Computed values

Compound	Space group	Method	Remark	Ratio of bulk to shear moduli (K/G)	Longitudinal elastic wave velocity (v_l) [km s⁻¹]	Transverse sound velocity [km s⁻¹]	Average sound velocity [km s⁻¹]	Debye temperature [K]	κ_L,min [W/mK]
rhombohedral Sc3Pt4	R-3, no. 148	r2SCAN	metallic, and in good metals electrons carry most of the heat	4.55	3.90	1.61	1.82	209	0.59
monoclinic Ca8In2Sn	C2/m, no. 12	r2SCAN	metallic, and in good metals electrons carry most of the heat	1.55	4.11	2.42	2.68	248	0.48
tetragonal VMoNi2	P4/mmm, no. 123	r2SCAN	metallic, and in good metals electrons carry most of the heat	2.42	6.45	3.33	3.73	482	1.4
monoclinic C4H2CoN2O5S	P2_1, no. 4	r²SCAN+rVV10	-	2.13	4.77	2.56	2.86	386	1.1